First-principles data

When tetragonal In5MnLa (space group P4/mmm) is calculated with r2SCAN, the mean atomic volume is 25.3 Å3/atom.

We ran r2SCAN on orthorhombic ZnTi2O (space group Cmcm) and found that its mean atomic volume is 12.5 Å3/atom.

We ran PET-OMat-S (machine-learned potential) on tetragonal FeCaPC (space group P4/nmm) and found that its mean atomic volume is 14.5 Å3/atom.

We ran PBEsol on trigonal La2BaSe3 (space group P-3m1) and found that its mean atomic volume is 29.4 Å3/atom.